Calculated properties

LDA on r2SCAN+rVV10 geometries gives a slab model of the tetragonal ZrO2 (101) surface (P42/nmc, free-standing, 6 cation layers) (indexed on a 3.6 × 3.6 × 5.2 Å cell, bare, doped with 1 Nb for Zr and 1 N for O per 45 Å² cell, dopants in the middle layers) (remark: not checked against measurements) an E_sol(Nb), monoclinic NbON consumed, monoclinic ZrO2 released of 0.705 eV per Nb and a magnitude of the doping-induced change in the vacuum-level step of 0.06 eV.